DFT results

| crystal | theory | result |
|---|---|---|
| Si diffusion step in model A of non-crystalline SiO2 (O-Si⁴⁺-O route around site 80, Si-O-Si bridges at 138° and 171°) | r2SCAN (CP2K, on a learned potential's structure) | formation energy E_f relative to the atom in bulk crystalline Si 3.68 eV; energy difference for the hop (final minus initial) 0.268 eV |
| O/Ru(0001) (ε = -2.5%) | PET-MAD (a learned potential) | E_ad of O at 1/4 ML coverage -3.44 eV; differential O adsorption energy from 1/4 to 1/2 ML -3.29 eV; incremental adsorption energy of O from 1/2 to 1 ML coverage -2.19 eV; O–surface stretching frequency at 1/4 ML 526 cm⁻¹ |
| a Σ9(114) grain boundary in W with B in hole 1 and B in hole 2 | PET-MAD (a learned potential) | ΔE_seg per defect -2.84 eV; grain boundary expansion 0.661 angstrom |
| oxygen on a monolayer of Os on Ag(111) at -3% strain | PET-MAD (a learned potential) | E_ad of O at 1/4 ML coverage -5.02 eV; differential O adsorption energy from 1/4 to 1/2 ML -3.74 eV; incremental adsorption energy of O from 1/2 to 1 ML coverage -2.99 eV; O–surface stretching frequency at 1/4 ML 469 cm⁻¹ |
| Mo Σ11(332) GB (configuration 2) with interstitial S at site 1 | LDA (SIESTA, unrelaxed, minimal basis) | specific resistance 0.555 fΩ m² |
| Si⁰→Si³⁺→O hop of phosphorus in model C of the Si(110)/SiO2 interface (entry 40: Si-Si distance 2.34 Å, Si-O-Si angle 140°) | HSE06 (CP2K, on a learned potential's structure) | formation energy E_f relative to the atom in bulk crystalline Si 2.45 eV; energy difference for the hop (final minus initial) 0.901 eV |
| Al hopping along Ge(for Si²⁺)-O-Si²⁺ at a Si(001)/SiO2 interface, model B (across 13: Si-O-Si 143°) | PET-MAD (a learned potential) | energy difference for the hop (final minus initial) 0.911 eV; migration energy 1.51 eV |
| Σ = 5 (310) boundary in rhodium containing oxygen in interstitial void 1 | LDA (CP2K, on a learned potential's structure) | specific resistance 0.4996 fΩ m² |
| S in a void on the film side of the a-Ti0.62(Si,Ge)0.38/Si0.5Ge0.5 interface (sample 3, site 3, coordinated by 4 Ti, 2 Ge and 1 Si) | PET-MAD (a learned potential, unrelaxed) | ΔE_seg (bulk reference) 1.84 eV |
| wide sample 2 of an amorphous Ti0.50Si0.50 contact on Si with Se at interstitial site 2 of the film (neighbours: 3 Ti, 7 Si) | PET-MAD (a learned potential, unrelaxed) | ΔE_seg (bulk reference) 2.31 eV |
| Σ7 (123) CSL boundary in tungsten with solute N in interstitial void 1 | r²SCAN | ΔE_seg per defect -2.52 eV; grain boundary excess energy 0.383 J m⁻²; grain boundary expansion 0.412 angstrom; specific resistance 1.699 fΩ m² |
| O–Si(IV)–O hop of antimony around site 60 (∠Si–O–Si = 131° and 129°) in model C of amorphous SiO2 | HSE06 (CP2K, on relaxed structures) | energy difference for the hop (final minus initial) 0.521 eV; migration energy 1.90 eV |
| antimony impurity occupying silicon site 4 in plane 2, surrounded by 4 Si, at an amorphous Pt0.50Si0.50 contact on silicon (sample 2) | HSE06+SOC | ΔE_seg (bulk reference) -1.06 eV; electron SBH shift -0.376 eV |
| O_ads on Zr(0001) (O2 dose 1 L, dosing temperature 300 K) | kinetic Monte Carlo on PET-MAD (a learned potential) | oxygen coverage θ_O 0.40 ML |
| COF2 leaving H3Si-OCF3 | MP2 (PySCF, basis: jun-cc-pV(Q+d)Z) | energy barrier 1.398 eV; ΔE_r -0.159 eV |
| gallium replacing silicon at site 1 (surrounded by 1 Ge and 3 Si) in atomic layer 1 of sample 3 of an amorphous Ti0.33(Si,Ge)0.67 contact on Si0.5Ge0.5 | a tunnelling model on HSE06+SOC | log10(ρc [Ω·cm²]) -9.11 |
| B for Si in the film (site 10, with 5 Ti, 2 Ge and 2 Si as neighbours) at a contact of amorphous Ti0.33(Si,Ge)0.67 on Si0.5Ge0.5, sample 3 | HSE06+SOC | ΔE_seg (bulk reference) -0.566 eV; electron SBH shift -0.0146 eV |
| O→O hop of Tl across Si⁴⁺ at the (001) Si/SiO2 interface (model A, site 28, θ(Si–O–Si) = 148°, 148°) | PET-MAD (a learned potential) | energy difference for the hop (final minus initial) -0.0277 eV; migration energy 2.64 eV |
| a Σ27(115) grain boundary in Cu with its roomy atom taken out and its tight atom taken out | PET-MAD (a learned potential) | ΔE_seg per defect -1.18 eV; grain boundary expansion 0.169 angstrom |
| Na hopping along Si²⁺-O-Si⁴⁺ at a Si(001)/SiO2 interface, model A (across 15: Si-O-Si 142°) with charge +1 | r2SCAN (VASP, relaxed) | energy difference for the hop (final minus initial) 0.981 eV; migration energy 1.30 eV |
| As for Si in plane 1 (site 3, with 2 Ti, 2 Ge and 2 Si as neighbours) at a contact of amorphous Ti0.33(Si,Ge)0.67 on Si0.5Ge0.5, sample 4 | r2SCAN (VASP, relaxed) | ΔE_seg (bulk reference) -0.48 eV; electron SBH shift -0.0759 eV; dopant-induced volume change 2.73 Å³ |
| Ar migration along the Si⁰–Si³⁺–O path at a thick Si(001)/SiO2 interface (model F, entry 7, Si–Si bond length 2.35 Å, Si–O–Si bond angle 131°) | PET-MAD (a learned potential) | energy difference for the hop (final minus initial) -0.473 eV; migration energy 0.115 eV |
| aluminum replacing silicon at site 1 (surrounded by 1 Ge and 3 Si) in atomic layer 5 of sample 4 of an amorphous Ti0.33(Si,Ge)0.67 contact on Si0.5Ge0.5 | a tunnelling model on r2SCAN (our DFT code, on VASP's structure, k points: 4) | log10(ρc [Ω·cm²]) -9.43 |
| Cu Σ5(210) GB (form II) + O_i (site 1) | r²SCAN | ΔE_seg per defect -0.96 eV; grain boundary excess energy 0.568 J m⁻²; grain boundary expansion 0.497 angstrom; specific resistance 0.5691 fΩ m² |
| S migrating via a 119° Si⁴⁺-O-Si⁴⁺ linkage (across linkage 1) in model A of the amorphous SiO2 network | PET-MAD (a learned potential) | energy difference for the hop (final minus initial) -0.0225 eV; migration energy 0.732 eV |
| clean Ir Σ3(112) GB | r²SCAN | grain boundary excess energy 0.944 J m⁻²; grain boundary expansion 0.235 angstrom; specific resistance 0.5594 fΩ m² |
| Σ3(112) grain boundary of iridium with solute S in interstice 1 | PET-MAD (a learned potential) | ΔE_seg per defect -0.63 eV; grain boundary excess energy 0.287 J m⁻²; grain boundary expansion 0.763 angstrom |
| Al for Si in plane 1 (site 5, with 1 Ti and 4 Si as neighbours) at a contact of amorphous Ti0.50Si0.50 on Si, wide sample 6 | a tunnelling model on HSE06+SOC | log10(ρc [Ω·cm²]) -8.68 |
| silicon contacted by amorphous Ti0.50Si0.50 (wide sample 5) with C in place of Si at site 1 of plane 4 (4 neighboring Si atoms) | a tunnelling model on HSE06+SOC | log10(ρc [Ω·cm²]) -8.96 |
| O_ads on Rh(111) (O2 dose 10 L, dosing temperature 450 K) | the mean of r2SCAN and BEEF-vdW | adsorption energy of the last-adsorbed oxygen atoms -1.39 eV; average O adsorption energy -1.79 eV |
| pathway for BF insertion into the H3Si-SiH2Cl bond | OrbMol (a learned potential, on PBE0 structures) | barrier to insertion 67.58 kJ mol⁻¹; reaction energy ΔE -144.70 kJ mol⁻¹; S–T gap of the attacking species 262.59 kJ mol⁻¹ |
| Ga substituting for Si in atomic layer 2 of the interface between amorphous Ti0.50Si0.50 and Si (site 4, coordinated by 2 Ti and 3 Si, sample 23) | PET-MAD (a learned potential, unrelaxed) | ΔE_seg (bulk reference) -0.397 eV |